trigonal ordered WS1.5Se0.5 [P3m1], P-on-S substitution (site 3 of 3), 1 in 12 | PBE+D3(BJ) | substitution energy 1.71 eV
tetragonal zinc antimonite (ZnSb2O4) [P42/mbc], B-on-Zn substitution, 1 in 4 | DFT (PBE) | substitution energy 0.16 eV
CdI2-type platinum diselenide, I-on-Se substitution, 1 in 18 | PET-OMat-S (machine-learned potential) (remark: doubtful: it includes the strain energy of another functional's geometry) | substitution energy 0.69 eV
SiGe [I-4m2], B substituting for Si (next to 2 Ge and 2 Si), 1 in 15 | DFT (PBE) (remark: doubtful: it includes the strain energy of another functional's geometry) | substitution energy 0.91 eV
trigonal ordered SnSSe0.5Te0.5 [P3m1], Sb-on-Te substitution, 1 in 4 | PBE+D3(BJ) | substitution energy 0.09 eV
GeSi5 [P-1], As substituting for Ge, 1 in 4 | PET-MAD-S 1.6 (machine-learned potential) | substitution energy 0.17 eV
orthorhombic Pb3ZrTi2O9 [Cmm2], Ta-on-Ti substitution, 1 in 4 | DFT (PBE) | substitution energy 1.26 eV
trigonal Ga5AlN3P3 [P3m1], O-on-N substitution (next to 4 Ga), 1 in 12 | r2SCAN+rVV10 (remark: doubtful) | substitution energy -1.59 eV
triclinic TaNbO5 [P1], vanadium-on-Ta substitution (site 3 of 3), 1 in 6 | DFT (PBEsol) | substitution energy 1.64 eV
rhombohedral ordered InP0.75As0.25 [R3m], Ga-on-In substitution (site 4 of 4), 1 in 16 | PET-OMAD-S (machine-learned potential) | substitution energy -0.18 eV
hexagonal tantalum nitride (TaN) [P63/mmc], Mn-on-Ta substitution (site 1 of 2), 1 in 16 | DFT (PBE) | substitution energy 2.01 eV
rhombohedral Mg2PCl [R3m], S-on-Cl substitution, 1 in 7 | PBE+D3 (remark: doubtful: it includes the strain energy of another functional's geometry) | substitution energy 0.16 eV
Cs3TaO8 [I-42m], Cl substituting for O (site 1 of 2), 1 in 16 | DFT (r2SCAN) | substitution energy -0.52 eV
Au5Sn [R32], Sb substituting for Sn, 1 in 4 | PET-OMAD-S (machine-learned potential) | substitution energy 0.50 eV
trigonal HfTaSe4 [P-3m1], As-on-Se substitution (next to 3 Hf), 1 in 16 | PET-OMat-S (machine-learned potential) (remark: doubtful: it includes the strain energy of another functional's geometry) | substitution energy 1.89 eV
wolframite-type manganese molybdate, Ga-on-Mn substitution, 1 in 4 | DFT (PBEsol) (remark: not the ground state) | substitution energy -0.09 eV
Sc3GaN4 [R-3m], Co substituting for Ga, 1 in 4 | DFT (r2SCAN) (remark: doubtful: it includes the strain energy of another functional's geometry) | substitution energy 0.82 eV
InGaAl2O6 [R3], Mg substituting for Al (site 2 of 2), 1 in 8 | PBE+D3(BJ) (remark: doubtful: it includes the strain energy of another functional's geometry) | substitution energy 3.18 eV
orthorhombic ordered SnS1.5Te0.5 [Ima2], Sb-on-Sn substitution (next to 4 S and 2 Te), 1 in 8 | DFT (PBE) | substitution energy 0.54 eV
tetragonal ThOs2Si2 [I4/mmm], Co-on-Os substitution, 1 in 10 | r2SCAN+rVV10 | substitution energy 0.21 eV
CdZnSiO4 [I212121], P substituting for O (site 2 of 2), 1 in 16 | PBEsol+D3(BJ) (remark: doubtful: it includes the strain energy of another functional's geometry) | substitution energy 5.32 eV
orthorhombic Co3Pt2Ni3 [Pmmm], Ru-on-Co substitution (next to 2 Co, 6 Ni and 4 Pt), 1 in 12 | DFT (PBEsol) | substitution energy 0.67 eV
GaP [P3m1], Ge substituting for P, 1 in 18 | MACE-MPA-0 (machine-learned potential) | substitution energy 1.06 eV
tetragonal SrAl4 [I4/mmm], La-on-Sr substitution, 1 in 5 | revPBE (remark: doubtful: it includes the strain energy of another functional's geometry) | substitution energy -0.35 eV